First-principles data

bare CoSi2(111), ending in a Si-Co-Si trilayer, Zn atom (in C2H5Zn; bonded to C, and to 3 Si and 2 Co of the surface) of reacted ZnEt2 (split into C2H5Zn (on Co and Si) and C2H5 (on Si)), coverage 0.91 per nm²
functional: r2SCAN on r2SCAN+rVV10 geometries
remark: other products may be lower
Bader atomic charge q(Zn) in the electronic ground state: 0.55 e
QTAIM charge of Zn in the presence of the core hole, including the hole's charge: 0.93 e
change in adsorbate Bader electron population from the ground state to the core-hole state (overestimates electron transfer): 0.67

the gas-phase dissociation FeH(CO)3 → FeH(CO)2 + CO
functional: PBE0-D3(BJ)//ωB97X-D3(BJ)
remark: not checked against measurements; a ground state's spin is unsure
bond dissociation energy (BDE) at 0 K: 1.63 eV